Simulation summary

We ran DFT-HSE06 on PbZn2SeTe2 (P3m1, no. 156) and found that its calculated band gap is 1.12 eV. We ran OFR2 on Ti4AlC2S (P-6m2) and found that its volume is 13.1 Å³/atom. When IrAsS (Pmn21, no. 31) is calculated with PET-OMat-S (machine-learned potential), the formation energy is -0.53 eV/atom. We ran DFT-PBEsol on KYFeCl6 (P312, no. 149) and found that its largest spin moment on one atom is 3.485 μB.